| Formula | Symmetry | Method | Density of states within about 0.4 eV of the Fermi energy [states/eV per atom] |
|---|---|---|---|
| C42H24N16S2 | P-1, #2 | optB86b-vdW | 0.067 |